DFT results

Calculations on Zr3PdCu2Al3 (P-62m) with r2SCAN yield a mean atoms-in-molecules (AIM) basin volume for Zr of 15.2 Å^3, a mean atoms-in-molecules (AIM) basin volume for Pd of 28.6 Å^3, a mean atoms-in-molecules (AIM) basin volume for Cu of 22.5 Å^3 and a mean atoms-in-molecules (AIM) basin volume for Al of 11.0 Å^3.
With r2SCAN, we obtain for Ag2SiAs2 (I-42d) a mean atoms-in-molecules (AIM) basin volume for Ag of 21.3 Å^3, a mean atoms-in-molecules (AIM) basin volume for Si of 12.4 Å^3 and a mean atoms-in-molecules (AIM) basin volume for As of 24.0 Å^3.
Calculations on Hf6NiTe2 (P-62m) with r2SCAN yield a mean atoms-in-molecules (AIM) basin volume for Hf of 17.7 Å^3, a mean atoms-in-molecules (AIM) basin volume for Ni of 19.6 Å^3 and a mean atoms-in-molecules (AIM) basin volume for Te of 28.9 Å^3.
Calculations on Tb2Tl (Pmmn) with r2SCAN yield a mean atoms-in-molecules (AIM) basin volume for Tb of 22.4 Å^3 and a mean atoms-in-molecules (AIM) basin volume for Tl of 39.9 Å^3.
With r2SCAN+rVV10, we obtain for C17H15BrO3S (P-1) a mean atoms-in-molecules (AIM) basin volume for C of 10.2 Å^3, a mean atoms-in-molecules (AIM) basin volume for H of 6.5 Å^3, a mean atoms-in-molecules (AIM) basin volume for O of 16.8 Å^3, a mean atoms-in-molecules (AIM) basin volume for S of 6.8 Å^3 and a mean atoms-in-molecules (AIM) basin volume for Br of 35.6 Å^3.
Calculations on La6CSe3S2 (C2/m) with r2SCAN+rVV10 yield a mean atoms-in-molecules (AIM) basin volume for La of 22.7 Å^3, a mean atoms-in-molecules (AIM) basin volume for C of 22.2 Å^3, a mean atoms-in-molecules (AIM) basin volume for Se of 32.7 Å^3 and a mean atoms-in-molecules (AIM) basin volume for S of 27.8 Å^3.
Calculations on La5IrGa2 (Pbam) with r2SCAN yield a mean atoms-in-molecules (AIM) basin volume for La of 26.6 Å^3, a mean atoms-in-molecules (AIM) basin volume for Ir of 35.2 Å^3 and a mean atoms-in-molecules (AIM) basin volume for Ga of 35.1 Å^3.
Calculations on Ca2Au5Al2 (P4/mmm) with r2SCAN yield a mean atoms-in-molecules (AIM) basin volume for Ca of 13.4 Å^3, a mean atoms-in-molecules (AIM) basin volume for Au of 26.6 Å^3 and a mean atoms-in-molecules (AIM) basin volume for Al of 11.5 Å^3.